With DFT-LDA, we obtain for MgCd4Zn3O8 (Pm) (uniaxially strained by +2.4% along [001], zero transverse strain) a conduction-band effective mass of 0.09 m_e. Calculations on GaScAl2O6 (R3) (-1.5% biaxial strain parallel to (0001)) with DFT (PBEsol) yield a conduction-band effective mass of 0.45 m_e. Calculations on MgCd2ZnS4 (P3m1) (under uniaxial strain of +1.6% in the [11-20] direction) with DFT-LDA yield a conduction-band effective mass of 0.15 m_e. With DFT (PBEsol), we obtain for Pb3Sn2Se2Te3 (I4mm) (under uniaxial strain of -1.5% in the [110] direction) (remark: doubtful: the gap is so narrow that the bands may be inverted) a conduction-band effective mass of 0.16 m_e. With mBJ, we obtain for SnHfSi2O8 (Imm2) (in the SnGeSi2O8 lattice) a conduction-band effective mass of 0.43 m_e. Calculations on Sc3InN4 (Cmmm) (under uniaxial strain of -1% in the [001] direction) with revPBE yield a conduction-band effective mass of 0.30 m_e. With GLLB-SC, we obtain for SnSi5C6 (P3m1) (+1.2% biaxial strain parallel to (0001)) a conduction-band effective mass of 0.48 m_e. With vdW-DF-C09, we obtain for SnSiO4 (Pmn21) (-1% biaxial strain parallel to (001)) a conduction-band effective mass of 0.29 m_e. Calculations on Ba2AlTaO6 (P4/mmm) with DFT (PBE) (remark: doubtful) yield a conduction-band effective mass of 0.43 m_e. With DFT (PBEsol), we obtain for MgHgSe2 (P-4m2) a conduction-band effective mass of 0.07 m_e. With r²SCAN+D3(BJ), we obtain for Mo4S4SeTe3 (Pm) (+1% biaxial strain in the (001) plane, other dimensions held) a conduction-band effective mass of 0.69 m_e. Calculations on Na2SrSnO4 (P-6m2) (under uniaxial strain of +1.6% in the [0001] direction) with GLLB-SC yield a conduction-band effective mass of 0.65 m_e. With rev-vdW-DF2, we obtain for Mo2SeTe3 (P-6m2) a conduction-band effective mass of 0.67 m_e. Calculations on InAl2P3 (P3m1) with DFT (PBE) yield a conduction-band effective mass of 0.36 m_e. Calculations on CdZnTe2 (P3m1) with DFT (PBEsol) yield a conduction-band effective mass of 0.07 m_e. Calculations on Bi2Te3 (R-3m) with DFT (PBE) (remark: doubtful: the gap is so narrow that the bands may be inverted) yield a conduction-band effective mass of 0.09 m_e. Measurements on Bi2Te3 (R-3m) find an electron mass of 0.58 m_e (tetradymite, density-of-states). Calculations on Cu3TaAs2I2 (Cc) with DFT (PBEsol) yield a conduction-band effective mass of 1.28 m_e. With PW91, we obtain for Pb2HfTiO6 (Amm2) (remark: doubtful) a conduction-band effective mass of 0.84 m_e. Calculations on Y2InGaO6 (P-6m2) with SCAN yield a conduction-band effective mass of 0.40 m_e. Calculations on Ge3Si3N8 (Cc) (-0.75% biaxial strain in the (001) plane) with r2SCAN meta-GGA yield a conduction-band effective mass of 0.37 m_e. Calculations on a two-dimensional crystal of BiSbSe3 with TPSS yield a conduction-band effective mass of 0.12 m_e. Calculations on KI (Fm-3m) (at p = 4.5 GPa) with r²SCAN+D3(BJ) yield a conduction-band effective mass of 0.46 m_e. Measurements on KI (rock salt, Fm-3m) at ambient pressure find an electron mass of 0.54 m_e (polaron mass). Calculations on W4Se5Te3 (P3m1) (-3.6% biaxial strain parallel to (0001)) with PBE+D3(BJ) yield a conduction-band effective mass of 0.38 m_e. Calculations on tetragonal CsReO4 (I41/amd) with vdW-DF yield a conduction-band effective mass of 2.27 m_e.